First-principles data

an isolated pair of neutral N and Si atoms, lowest electronic state found, head-on collision, by centre-of-mass energy by scalar-relativistic PBE0 (remark: not checked against measurements; the basis may hold a barely bound electron too tightly) → minimum internuclear distance at a collision energy of 3000 eV 0.1746 Å
pair of neutral H and In atoms in vacuum, head-on impact, CM-frame energies, lowest electronic state obtained by scalar-relativistic MP2 (remark: not checked against measurements) → minimum internuclear distance at a collision energy of 1000 eV 0.1993 Å, minimum internuclear distance at a collision energy of 3000 eV 0.1067 Å
pair of neutral V and Hg atoms in vacuum, head-on impact, CM-frame energies, lowest electronic state obtained by scalar-relativistic ωB97M-V (remark: not checked against measurements) → minimum internuclear distance at a collision energy of 1 eV 2.259 Å, minimum internuclear distance at a collision energy of 3 eV 2.020 Å, minimum internuclear distance at a collision energy of 10 eV 1.718 Å, minimum internuclear distance at a collision energy of 30 eV 1.431 Å, minimum internuclear distance at a collision energy of 100 eV 1.125 Å, minimum internuclear distance at a collision energy of 300 eV 0.878 Å
pair of neutral Fe and Ni atoms in vacuum, head-on impact, CM-frame energies, lowest electronic state obtained by scalar-relativistic PBE0 (remark: not checked against measurements) → minimum internuclear distance at a collision energy of 1 eV 1.654 Å, minimum internuclear distance at a collision energy of 3 eV 1.546 Å, minimum internuclear distance at a collision energy of 10 eV 1.366 Å, minimum internuclear distance at a collision energy of 30 eV 1.156 Å, minimum internuclear distance at a collision energy of 100 eV 0.922 Å, minimum internuclear distance at a collision energy of 300 eV 0.715 Å
pair of neutral Mn and Tc atoms in vacuum, head-on impact, CM-frame energies, lowest electronic state obtained by scalar-relativistic PBE0 (remark: not checked against measurements) → minimum internuclear distance at a collision energy of 1 eV 1.770 Å, minimum internuclear distance at a collision energy of 3 eV 1.559 Å, minimum internuclear distance at a collision energy of 10 eV 1.385 Å, minimum internuclear distance at a collision energy of 30 eV 1.212 Å, minimum internuclear distance at a collision energy of 100 eV 0.995 Å, minimum internuclear distance at a collision energy of 300 eV 0.795 Å
pair of neutral C and Hg atoms in vacuum, head-on impact, CM-frame energies, lowest electronic state obtained by scalar-relativistic ωB97M-V (remark: not checked against measurements) → minimum internuclear distance at a collision energy of 1000 eV 0.4571 Å, minimum internuclear distance at a collision energy of 3000 eV 0.303 Å
pair of neutral N and Ca atoms in vacuum, head-on impact, CM-frame energies, lowest electronic state obtained by scalar-relativistic MP2 (remark: not checked against measurements; less sure, as one determinant describes the pair poorly) → minimum internuclear distance at a collision energy of 30 eV 0.955 Å
pair of neutral V and Tl atoms in vacuum, head-on impact, CM-frame energies, lowest electronic state obtained by scalar-relativistic PBE0 (remark: not checked against measurements) → minimum internuclear distance at a collision energy of 300 eV 0.886 Å, minimum internuclear distance at a collision energy of 1000 eV 0.651 Å, minimum internuclear distance at a collision energy of 3000 eV 0.466 Å